Simulation summary

bixbyite In$_2$O$_3$ (Ia$\bar{3}$), $\mathrm{Li_{In}}$, C2 geometry, q = -2 by r²SCAN → mean distance from Li to 2 O neighbours (for the defect's Li) 2.045 Å, net spin moment 0 μB
gaseous (tert-butylimido)tris(diethylamido)tantalum (Ta(NtBu)(NEt2)3), C atom (bonded to N and 3 C), gas phase, single molecule by PBEsol ΔSCF on r2SCAN+rVV10 geometries (remark: its lab check passed, but lacked some of these elements) → core-level C 1s binding energy (from the vacuum level, calibrated to one measured line) 290.94 eV, core-level C 1s binding-energy shift (relative to C bonded to 4 H in gaseous CH4) 0.10 eV
alpha-quartz SiO$_2$, $\mathrm{Na_{i}}$–$\mathrm{Al_{Si}}$, charge 0, C1 symmetry, atom: the defect's Al, with 4 O as neighbours by r²SCAN → on-site force constant (stiffest axis, with all other atoms held) 39.1 eV/Å², on-site force constant (middle axis, with all other atoms held) 31.1 eV/Å², on-site force constant (softest axis, with all other atoms held) 23.6 eV/Å²
chlorine-terminated (100) surface of Si$_{0.5}$Ge$_{0.5}$ in the 2×1 reconstruction, each dimer atom singly capped, following adsorption of 6.5 oxygen atoms per square nanometer, 1.23 nm^2 surface supercell by r2SCAN+rVV10 (remark: a rebuilt layer, which a real surface needn't reach; from a provisional projection; one random arrangement of the alloy) → mean ICOHP of the intact back bonds to Ge, Si before the modification (surface Si bonded to 1 O of the added atoms) -5.34 eV, mean ICOHP of the intact back bonds to Ge, Si after the modification (surface Si bonded to 1 O of the added atoms) -5.53 eV